Formula; Symmetry; Theory; Remark; E_form [eV/atom]
rhombohedral chromium tungsten fluoride (CrWF6); R-3; DFT-PBEsol; -; -2.24
rhombohedral sodium beryllium phosphide (NaBe4P3); R-3m; DFT (r2SCAN); -; -0.43
tetragonal indium cadmium fluoride (In2CdF4); I4/mmm; rVV10; -; -2.09
hexagonal hafnium zirconium titanium nitride (Hf2Zr3TiN6); P-62m; DFT (LDA); -; -2.12
YPd2Al; R-3m; MS-B86bl; doubtful: it includes the strain energy of another functional's geometry; -0.95
tetragonal Au3AsSe4; I-42m; MACE-MPA-0 (machine-learned potential); -; 0.04
rhombohedral ordered In0.2Ga0.8P0.2As0.8; R3m; DFT (r2SCAN); -; -0.42
monoclinic barium strontium platinum bromide (BaSrPtBr); P21/m; DFT (r2SCAN); -; -1.48
Zn3Ge; Pm-3m; DFT (r2SCAN); -; 0.19
TiTa3C2; P3m1; DFT (LDA); -; -0.63
rhombohedral TlHCl2; R-3m; RPA@r2SCAN; -; -0.77
tetragonal copper nickel antimonide (CuNiSb); P4/nmm; r2SCAN+rVV10; -; -0.10